1. chalcopyrite MgSiAs2 (space group I-42d), S substituting for As, 1 in 16: PET-OMAD-S+D3(BJ) (machine-learned potential) energy of substitution -0.99 eV
2. trigonal CrMo₃N₄ (space group P3̄m1), point defect In(Cr), substitution level 1/4: MACE-MPA-0 (machine-learned potential) energy of substitution 2.95 eV
3. trigonal Al₂GaP₃ (space group P3m1), point defect Cd(Ga), substitution level 1/4: DFT-r2SCAN energy of substitution 1.72 eV
4. Bi2Sb2Se3Te3 (space group R3m), As substituting for Te (site 2 of 3), 1 in 12: BLYP+D3 (remark: doubtful: it includes the strain energy of another functional's geometry) energy of substitution 0.84 eV